Calculated properties

crystal; system; functional; remark; theoretical band gap (counting any defect levels) [eV]
Sc-doped m-ZrO2 (P21/c), 6.25 cat% Sc, with 1.56% compensating O vacancies; Zr30Sc2O63 SQS supercell, one configuration, matched to the polar phase's (111) plane at -1% biaxial strain, own lowest-energy orientation; HSE06 on r2SCAN+rVV10 geometries; "not checked against measurements; the monoclinic phase is strongly distorted"; 5.21